## alpha-cristobalite SiO2 (101) surface carrying 4.9 × 10¹⁴ single silanols/cm², band of the Si-O stretch of O bonded to two Si (mixed with the O-Si stretch of SiH3 bonded to O; one mode per cell) at the reacting site before the step O-SiH3* + H2O → O-SiH2(OH)* + H2 (earlier: SiH3(NiPr2) binds at O-H and loses NiPr2 as HNiPr2), slab model with a cell area of 1.6 nm²
GGA-PBEsol results
remark: not checked against measurements
IR intensity per cell from the dynamic dipole normal to the surface: 240 km/mol